Computed values

formula & space group & case & functional & remark & result \\
\hline
Al2As2GaP(11-20) surface & P3m1 & thickness t = 4.0 Å & DFT-r2SCAN & doubtful: it includes the strain energy of another functional's geometry & surface energy 0.68 J m⁻² \\
GdPt3 & Pm-3m & - & DFT-PBE & - & net magnetization 1.76 μB/atom \\
P2S6TiV & C2 & - & PBE+D3(BJ) & doubtful & near-Fermi-level density of states (DOS, window half-width ≈ 0.2 eV) 0.286 states/eV per atom; spin polarization near the Fermi level -98.62 %; largest local magnetic moment (spin contribution) 1.874 Bohr magnetons \\
LiMnO4P(100) surface & I-4 & thickness t = 7.2 Å & DFT-PBEsol & - & surface energy 0.62 J m⁻² \\
Sb2SnTe4 & R-3m & 2D sheet, number of layers: 1 & HSE03 & - & computed E_gap 0.77 eV \\
orthorhombic F2Pb(001) surface & - & thickness t = 11.5 Å & DFT-PBEsol & - & surface energy 0.20 J m⁻² \\
BaLiAgGeSe4 & I-4 & - & MACE-MPA-0 (machine-learned potential) & - & cell volume per atom 26.8 A^3/atom \\
fcc Co(001) surface & - & thickness t = 19.0 Å & WC & - & near-Fermi-level density of states (DOS, window half-width ≈ 0.2 eV) 1.152 states/eV per atom; spin polarization near the Fermi level -74.16 %; largest local magnetic moment (spin contribution) 1.859 Bohr magnetons \\